First-principles data

Within r2SCAN meta-GGA, a substitutional Hg impurity at the In site (14-fold site) in In3Y2La (P4/mmm) (1 in every 12 substituted) is found to have a substitution energy of 0.00 eV. A substitutional Al impurity at the In site in CuAu-type InCuS2 (1 in every 8 substituted) was studied in GAM (remark: doubtful: it includes the strain energy of another functional's geometry), where its substitution energy equals -0.20 eV. A neutral Sb vacancy (next to 1 Al and 3 In) in In5Al2As4Sb3 (Cm) (28-atom cell, from the pure elements) was studied in DFT-LDA (remark: doubtful: it includes the strain energy of another functional's geometry), where its defect formation energy equals 2.70 eV. A (11-20) slab of Ga2PSb (P3m1) (film thickness 10.2 Å) was studied in HSE06 hybrid DFT, where its calculated band gap equals 1.44 eV.